Calculated properties

Au(111)/LaAlO₃(101̄0) was studied in r2SCAN+rVV10, where its metal–substrate distance equals 1.93 Å.
Ru(0001)/LaAlO₃(101̄0) was studied in r2SCAN+rVV10, where its metal–substrate distance equals 2.17 Å.
Ni(001)/Zr-terminated CaZrO₃(010) was studied in r2SCAN+rVV10, where its metal–substrate distance equals 1.65 Å.
V(110)/YAlO₃(100) was studied in r2SCAN+rVV10, where its metal–substrate distance equals 1.43 Å.
RuAl(110)/AlF₃(011̄2) was studied in r2SCAN+rVV10, where its metal–substrate distance equals 2.15 Å.
Within r2SCAN+rVV10, Cr(110)/TiO2-terminated BaTiO₃(001) is found to have a metal–substrate distance of 1.63 Å.
Within r2SCAN+rVV10, Rh(001)/CaWO₄(001) is found to have a metal–substrate distance of 1.96 Å.
Pt(001)/Sr-terminated SrZrO₃(101) was studied in r2SCAN+rVV10, where its metal–substrate distance equals 2.39 Å.
Within r2SCAN+rVV10, V(110)/BeAl₂O₄(100) is found to have a metal–substrate distance of 1.54 Å.
Within r2SCAN+rVV10, Re(0001)/TiO2-terminated BaTiO₃(001) is found to have a metal–substrate distance of 1.88 Å.
Hf(0001)/LaScO₃(001) was studied in r2SCAN+rVV10, where its metal–substrate distance equals 1.42 Å.
Y(0001)/CaF₂(111) was studied in r2SCAN+rVV10, where its metal–substrate distance equals 2.30 Å.